{"compound": "FeGeSb2Ti4", "space_group": "I4/mcm, No. 140", "method": "r2SCAN meta-GGA", "V/N [Å^3/atom]": 17}
{"compound": "CaLuCuFeO5", "space_group": "Pmmm", "method": "r2SCAN+U", "total magnetic moment per atom [μB/atom]": 0.0}
{"compound": "TlPO2F2", "space_group": "P21/m", "method": "rev-vdW-DF2", "total magnetic moment per atom [μB/atom]": 0.0}
{"compound": "AsB2RuTi4", "space_group": "I4/mcm, No. 140", "method": "r2SCAN meta-GGA", "total magnetic moment per atom [μB/atom]": 0.0}